According to OFR2, orthorhombic NbMo₂ in Cmcm has an energy of formation of -0.11 eV/atom.
At the GGA-PBEsol level, tetragonal SrAg₂Ga₂ in I4/mmm shows an energy of formation of -0.34 eV/atom.